DFT results

compound & system & method & remark & result \\
\hline
clean (100) surface of silicon with buckled dimers in a p(2×2) arrangement & one impact of a neutral 50 eV Ar atom, incident at 55° from the normal, on a line that passes 0.80 Å from Si at the top and 1.31 Å from Si 1.4 Å below the top, slab at 0 K, depths below the host's highest atom, negative above it & r²SCAN molecular dynamics & one trajectory, not a mean & instantaneous slab kinetic energy (t = 154.4 fs) 6.78 eV \\
adsorbate-free Pt(111) & one impact of a neutral 6.8 eV Xe atom, incident at 30° from the normal, on a line that passes 0.97 Å from Pt at the top and 1.60 Å from Pt at the top, slab at 0 K, depths below the host's highest atom, negative above it & r²SCAN molecular dynamics & one trajectory, not a mean & instantaneous slab kinetic energy (t = 357.1 fs) 1.91 eV \\